Mg2GeO4 in Fddd, (001) surface, 10.8 Å film by HISS → ionization energy 8.5 eV
BiFS, oxygen incorporated on the sulfur sublattice in a sheet, 25% O by GGA-PBEsol (remark: doubtful) → ionization energy 6.9 eV
stannite CdCu2SiTe4, (100) face, 15.2 Å film by HSE → ionization energy 5.8 eV
AlB2N3 in P63/mcm, nanosheet, 1 layer by r²SCAN → ionization energy 5.6 eV
F4Tl2Zn in I4/mmm, (001) face, 13.8 Å film by LDA → ionization energy 6.2 eV
Br2FY in Immm, nanosheet, 2 layers by HSEsol → ionization energy 8.3 eV
HfLi2Na2O4 in C2/m, (001) face, 12.2 Å film by GGA-PBEsol → ionization energy 4.2 eV
ordered Sr0.8Ca0.2O in I4/m, (001) face, 10.1 Å film by r²SCAN+D3(BJ) → ionization energy 3.8 eV